DFT results

InGaZnO4 in P2/m, Ga on Zn's site next to Zn on Ga's site, Ga and Zn ordered in rows, charge +1, spin 1/2, about C1 symmetry, nucleus: O with 1 Zn at 1.97 Å and 3 In at 2.17 to 2.19 Å, 2.92 Å from the atom with the most spin
functional: HSE
smallest-magnitude principal value of the ¹⁷O hyperfine tensor: 1.85 MHz
¹⁷O principal hyperfine coupling constant (middle by magnitude): 2.01 MHz
largest-magnitude principal value of the ¹⁷O hyperfine tensor: -15.1 MHz
core spin-polarisation contribution to A<sub>iso</sub>(¹⁷O): 4.68 MHz